Computed values

Si_Cu at the (101)[010] symmetric tilt grain boundary in θ-CuAl2, area per solute atom of 0.92 nm² by RPBE (remark: not checked against measurements; a lower structure of the clean boundary exists) => segregation energy from a substitutional site in bulk CuAl2 (negative if bound) (most stable site) 0.09 eV